Y₃Pt₈Ga₆ (#187) by r2SCAN => ΔEf -0.94 eV atom⁻¹
SrFeO₃ (#194) by r2SCAN+U => ΔEf -2.21 eV atom⁻¹
Ag₂PbBeS₄ (#82) by r2SCAN+rVV10 => ΔEf -0.41 eV atom⁻¹
NiIrP6 (Pn-3) by r2SCAN => ΔEf -0.50 eV atom⁻¹
Cs₆Ga₁₇Ge₄As₁₃ (#216) by r2SCAN+rVV10 => ΔEf -0.36 eV atom⁻¹
GaSiHS (#62) by r2SCAN => ΔEf -0.36 eV atom⁻¹
Ba₄Sc₂Si₂O₁₁ (#166) by HSE06 => ΔEf -3.25 eV atom⁻¹
Bi3SbO8 (P-1) by HSE06 => ΔEf -1.12 eV atom⁻¹